With r²SCAN, we obtain for an O atom occupying a C lattice site (O(C)) (site 3 of 4) in 8H-SiC (doped with 3.12% oxygen) a total magnetic moment per cell of 0.000 μB and a largest on-site spin moment of 0.000 μB.
Calculations on BaSrPd2Ga2 [No. 164] with r²SCAN yield a density of states within about 0.4 eV of the Fermi energy of 0.703 states/eV per atom.
With LDA, we obtain for the neutral O vacancy (V(O)) in KLi6BiO6 [No. 166] (28-atom supercell, elemental reference states) (remark: doubtful: it includes the strain energy of another functional's geometry) a formation energy E_f of 3.76 eV.
With MS1, we obtain for SrHOBr [No. 12] (remark: doubtful: it includes the strain energy of another functional's geometry) a formation energy per atom of -2.12 eV per atom.
With PBEsol, we obtain for a Ga atom occupying an Al lattice site (Ga(Al)) (4-fold site) in Ca2Al2O5 [No. 69] (substitution level 1/8) a substitution energy E_sub of 2.69 eV.
With LDA, we obtain for the (010) surface of Ni3Cu7 [C2/m] (7.1 Å film) (remark: doubtful: it includes the strain energy of another functional's geometry) a surface energy σ of 2.28 J m⁻².
Calculations on In6GaP3Sb4 [No. 8] with r²SCAN yield a computed energy band gap of 0.00 eV.
With HSE06, we obtain for a neutral Sc vacancy (site 2 of 2) in Sc2PbZrO6 [R3] (70-atom cell, from the pure elements) a formation energy E_f of 10.59 eV.
With r²SCAN, we obtain for the neutral Y vacancy (V(Y)) (8-fold site) in Y5Si3 [No. 140] (32 atoms per supercell) a density of states within about 0.4 eV of the Fermi energy of 0.847 states/eV per atom.
With r²SCAN, we obtain for a Cu atom occupying an Ag lattice site (Cu(Ag)) in AuAgF6 [No. 149] (substitution level 1/6) an a of 5.111 Å, a c-axis lattice parameter of 5.032 Å, an average nearest-neighbor distance at the 6-coordinate dopant site of 2.002 Å and a change in cell volume per atom of -3.076 %.
Calculations on a neutral Ta antisite on the Ti site (Ta(Ti)) in TiTaSi [No. 157] (27 atoms per supercell) with PBEsol yield a density of states within about 0.4 eV of the Fermi energy of 0.804 states/eV per atom.
With HSE12s, we obtain for Ca2RuH6 [No. 225] a computed energy band gap of 4.16 eV.
With rev-vdW-DF2, we obtain for the (11-20) face of TaNb2WC4 [No. 160] (6.3-Å-thick slab) a density of states within about 0.2 eV of the Fermi energy of 0.502 states/eV per atom.
Calculations on the (100) surface of AgAl [P4/mmm] (4.3 Å film) with vdW-DF (remark: doubtful: it includes the strain energy of another functional's geometry) yield a surface energy σ of 0.80 J m⁻².
With optB88-vdW, we obtain for a Ti atom occupying a Np lattice site (Ti(Np)) in NpSi3 [No. 123] (substitution level 1/8) a density of states within about 0.4 eV of the Fermi energy of 1.069 states/eV per atom, a degree of spin polarisation around EF of 9.45 %, a total magnetic moment per cell of 2.916 μB and a largest on-site spin moment of 2.589 μB.
Calculations on Mn3Fe2Si3 [No. 193] with r²SCAN yield a density of states within about 0.4 eV of the Fermi energy of 0.468 states/eV per atom, a degree of spin polarisation around EF of -34.04 % and a largest on-site spin moment of 3.282 μB.
With PBEsol+U, we obtain for P substituting for V in rutile VO2 [P42/mnm] (1 in 8) a density of states within about 0.4 eV of the Fermi energy of 0.274 states/eV per atom, a degree of spin polarisation around EF of 100 %, a total magnetic moment per cell of 8 μB and a largest on-site spin moment of 1.345 μB.
With r2SCAN+rVV10, we obtain for a neutral S antisite on the Se site (S(Se)) (site 2 of 6) in NbMo3S2Se6 [No. 8] (24 atoms per supercell) a density of states within about 0.4 eV of the Fermi energy of 0.292 states/eV per atom.
Calculations on Hg4Tl8TeSeO2 [No. 12] with MS0 yield a V/N of 28.8 Å³/atom.
With v2-sregTM, we obtain for the (110) face of Zr2Ag3 [No. 139] (7.1-Å-thick slab) an E_vac − EF of 4.05 eV.
With PET-MAD-S 1.6 (machine-learned potential), we obtain for the neutral Ga vacancy (V(Ga)) (5-fold site) in LaZnGa3 [No. 2] (30-atom supercell, elemental reference states) a formation energy E_f of 0.68 eV.
With r²SCAN, we obtain for a neutral Sn antisite on the Ge site (Sn(Ge)) (site 5 of 7) in SnGe11 [No. 25] (24 atoms per supercell) a density of states within about 0.4 eV of the Fermi energy of 0.030 states/eV per atom.
With r²SCAN, we obtain for a vanadium atom occupying an Ir lattice site in Sr4IrO6 [No. 167] (substitution level 1/4) an a of 9.718 Å, a c-axis lattice parameter of 11.87 Å, an average nearest-neighbor distance at the 6-coordinate dopant site of 1.914 Å and a change in cell volume per atom of -0.474 %.
Calculations on a neutral Zn vacancy in Ca2ZnNSb [P4/mmm] (30-atom cell) with LDA yield a density of states within about 0.4 eV of the Fermi energy of 0.248 states/eV per atom.
With r²SCAN, we obtain for the (100) face of Pt5Al [No. 12] (5.7-Å-thick slab) a surface energy σ of 1.69 J m⁻².
Calculations on a (001) film of Co5Ni2 (about 11 Å thick ({210} on the underlying cubic axes)) with HSE06 yield a computed energy band gap of 0.00 eV.
With revPBE0, we obtain for a Zn atom occupying an Al lattice site (Zn(Al)) (site 2 of 5) in GaAl5As4Sb2 [No. 156] (substitution level 1/20) a computed energy separation between the highest filled and lowest empty states of 0.000 eV.
With HSE06, we obtain for the (101) face of BaAlGeF [No. 129] (7.7-Å-thick slab) a computed smallest direct gap of 0.354 eV.
With LDA, we obtain for the (11-20) surface of SrCuGe [P63/mmc] (4.1 Å film) an E_vac − EF of 3.11 eV.
With r²SCAN, we obtain for a Sn atom occupying a Te lattice site (Sn(Te)) in stannite Cu2CdSiTe4 [No. 121] (substitution level 1/16) an a of 6.130 Å, a c-axis lattice parameter of 11.93 Å, an average nearest-neighbor distance at the 4-coordinate dopant site of 2.638 Å and a change in cell volume per atom of 0.057 %.
With r2SCAN+rVV10, we obtain for CrAlSe3 [No. 11] a net magnetization of 0.60 μB per atom.
Calculations on the (100) face of CoAuCu4Sn6 [No. 12] (12.5-Å-thick slab) with HSE06 yield a computed energy band gap of 0.00 eV.